DFT results

A neutral vacancy on the O sublattice (V(O)) (on the site with bonds of Zr 2.13, Hf 2.13, Hf 2.25, Zr 2.26 Å) in ordered ferroelectric HfZrO₄ (q=0) was studied in RPA+ on r2SCAN's orbitals (remark: this method missed its lab check), where its ΔEf referenced to half a gas-phase O₂ molecule equals 6.50 eV.
A neutral O vacancy in HfSiO4 (zircon-type, charge 0) was studied in r2SCAN (remark: this method missed its lab check), where its ΔEf referenced to half a gas-phase O₂ molecule equals 6.18 eV.
A Schottky pair in KCl (rock-salt) was studied in RPA+ on HSE06's orbitals, where its formation energy for well-separated, fully charged defects equals 2.46 eV.
Within HSE06, a neutral O vacancy (on the site with bonds of Ga 1.87, Zn 1.98, Zn 1.98, Ga 2.15 Å) in InGaZnO4 (ordered crystalline, charge 0) (remark: this method missed its lab check) is found to have a ΔEf referenced to half a gas-phase O₂ molecule of 4.11 eV.